DFT-PBEsol predicts that a PdSe(11-20) slab (space group No. 194) (film 5.7 angstroms in thickness) has a density of states within about 0.4 eV of the Fermi energy of 0.572 states/eV per atom.